SrNiS3 in P63/mmc; PBEsol+DMFT; largest paramagnetic-state d-shell local moment at long times: 0.050 μB; max. d-shell μ_inst: 1.024 μB; ratio of the quasiparticle effective mass to the band mass: 1.047
Ti3Ag3Ir2 in R-3m; PBEsol+DMFT; largest paramagnetic-state d-shell local moment at long times: 0.256 μB; max. d-shell μ_inst: 1.636 μB; ratio of the quasiparticle effective mass to the band mass: 1.186
VHf2S6 in R-3, #148, ε_biax = +3% in the (0001) plane; PBEsol+DMFT; largest paramagnetic-state d-shell local moment at long times: 1.148 μB; max. d-shell μ_inst: 1.930 μB; ratio of the quasiparticle effective mass to the band mass: 2.130
VTaHf5C3 in P3m1, #156; PBEsol+DMFT; largest paramagnetic-state d-shell local moment at long times: 1.628 μB; max. d-shell μ_inst: 2.435 μB; ratio of the quasiparticle effective mass to the band mass: 1.872